## MoSe8TiZr2 (space group C2/m, monoclinic), 2D form, 2 ML
LDA results
electronic density of states near the Fermi level (within about 0.2 eV): 0.535 states/eV per atom

## FeSiTi (space group P-62m, hexagonal), silicon-site aluminum (Al_{Si}) (next to 3 Fe and 6 Ti), 1 in every 9 substituted
PBEsol+DMFT results
largest lasting magnetic moment of any d shell in the paramagnetic regime: 0.757 Bohr magnetons
largest unscreened (instantaneous) d-shell local moment: 1.824 Bohr magnetons

## CaH4O4P2 (space group C2/c, monoclinic), oxygen-site chlorine (Cl_{O}) (2-fold site), 1 in every 16 substituted
rVV10 results
total magnetic moment per cell: 1 Bohr magnetons
largest local magnetic moment (spin contribution): 0.178 Bohr magnetons

## CGaV2 MAX phase, gallium-site iridium (Ir_{Ga}), 1 in every 8 substituted
LDA results
remark: doubtful: it includes the strain energy of another functional's geometry
substitution energy E_sub: 0.57 eV

## Al6Ta5 (space group Cmmm, orthorhombic)
revTPSS results
remark: doubtful: it includes the strain energy of another functional's geometry
ΔHf: -0.18 eV per atom

## AlAs6In5 (space group P-1, triclinic), neutral arsenic-on-aluminum antisite (As_{Al}), 48 atoms per supercell, pure elements as reference
PET-OMAD-S (machine-learned potential) results
E_form: 0.68 eV

## GaP (space group P42/mnm), (001) surface, 7.7 Å film
TPSS results
electron affinity: 3.94 eV
expt.: GaP (cubic, F-43m): electron affinity 3.8 eV

## MgMoTi2, film with its surfaces parallel to the (110) planes, film thickness ~9 Å, plane indexed on the ordered lattice, Ag replacing the outermost Mg atoms
r2SCAN results
electron work function: 4.24 eV

## Ge2IrLaMg (space group I-4m2, tetragonal), (100) face, film 6.2 angstroms in thickness
r2SCAN results
electronic density of states near the Fermi level (within about 0.2 eV): 0.639 states/eV per atom

## Al2PAs (space group R-3m), (11-20) surface, 5.4 Å film
LDA results
remark: doubtful: it includes the strain energy of another functional's geometry
surface energy: 1.09 J m⁻²

## GeIn2NiO6 (space group R3, rhombohedral), neutral nickel-on-germanium antisite (Ni_{Ge}), supercell of 40 atoms
r2SCAN+rVV10 results
total magnetic moment per cell: 8 Bohr magnetons
largest local magnetic moment (spin contribution): 1.681 Bohr magnetons

## CuZn2P2O8 (space group P-1)
PBEsol results
remark: doubtful
me*: 3.62 m0

## Pd2AgAuZn (space group Cmcm)
PET-OMAD-S (machine-learned potential) results
bulk modulus K: 154 GPa

## Ge2BiInTe5 (space group P3m1), Sn substituting for In, 1 in 4
LDA results
electronic density of states near the Fermi level (within about 0.4 eV): 0.295 states/eV per atom

## beta-InSe, neutral selenium-site vacancy (V_{Se}), supercell size: 32 atoms, chemical potential limit: Se-rich
LDA results
remark: doubtful: it includes the strain energy of another functional's geometry
E_form: 2.49 eV

## BiIn2O5 (space group C2/c, monoclinic), (100) face, film 10.3 angstroms in thickness
PBEsol results
remark: doubtful: the cells may differ in a second way, such as a distortion that only some of them made, so their differences needn't come from the stated change
surface energy: 1.07 J m⁻²

## SSn (space group I4/m, tetragonal), (100) face, film 5.5 angstroms in thickness
r2SCAN+rVV10 results
surface energy: 0.18 J m⁻²

## AgAu4Sn3Sr2 (space group P-4m2, tetragonal), neutral strontium-site vacancy (V_{Sr}), supercell of 30 atoms
r2SCAN results
electronic density of states near the Fermi level (within about 0.4 eV): 0.384 states/eV per atom

## Ag2LaZn2, film with its surfaces parallel to the (100) planes, film thickness ~8 Å, plane indexed on the ordered lattice, Cu replacing the outermost Ag atoms
HISS results
electron work function: 3.39 eV

## AlSiP3 (space group Pnma), (100) surface, 8.8 Å film
r2SCAN results
remark: doubtful: the cells may differ in a second way, such as a distortion that only some of them made, so their differences needn't come from the stated change
electron affinity: 4.28 eV

## Ag3AsO4 (space group R3c, rhombohedral), oxygen-site sulfur (S_{O}) (1-fold site), 1 in every 16 substituted
MACE-MPA-0 (machine-learned potential) results
substitution energy E_sub: 1.17 eV

## InSbSe2 (space group R-3m, rhombohedral)
PBEsol results
volume: 26.1 Å³ per atom

## GaIn5P4Sb2 (space group C222, orthorhombic), neutral indium-site vacancy (V_{In}) (site 1 of 3), supercell of 24 atoms
LDA results
calculated electronic gap between occupied and empty levels: 0.000 eV

## Ga3Mg2Ru (space group R-3m, rhombohedral), neutral gallium-on-ruthenium antisite (Ga_{Ru}), supercell of 24 atoms
SCAN+rVV10 results
electronic density of states near the Fermi level (within about 0.4 eV): 0.321 states/eV per atom

## open-framework Si (Si24), niobium substitutional (Nb_{Si}) (site 2 of 3), 1 in every 36 substituted
r2SCAN results
total magnetic moment per cell: 1 Bohr magnetons
largest local magnetic moment (spin contribution): 0.625 Bohr magnetons

## Ga2GeS (space group I-42d, tetragonal)
r2SCAN results
volume: 22.2 Å³ per atom

## AlSn5Zr10 (space group Amm2, orthorhombic), long dopant–dopant distance
HSE06 results
electronic density of states near the Fermi level (within about 0.4 eV): 0.435 states/eV per atom

## C2InSiZr4 (space group P-6m2, hexagonal), neutral indium-site vacancy (V_{In}), 32 atoms per supercell, pure elements as reference
PET-OMat-S (machine-learned potential) results
E_form: 2.19 eV

## Nb11Ti (space group P2/m, monoclinic)
PBEsol results
volume: 17.4 Å³ per atom

## La5SnTe4 (space group I4/m, tetragonal)
LDA results
electronic density of states near the Fermi level (within about 0.2 eV): 0.519 states/eV per atom

## B2Tb, film with its surfaces parallel to the (11-20) planes, ca. 8 Å thick, outermost terbium exchanged for lutetium
PBEsol results
electron work function: 3.37 eV

## CN2Zr8 (space group C2/m, monoclinic)
MS-B86bl results
remark: doubtful: it includes the strain energy of another functional's geometry
ΔHf: -0.78 eV per atom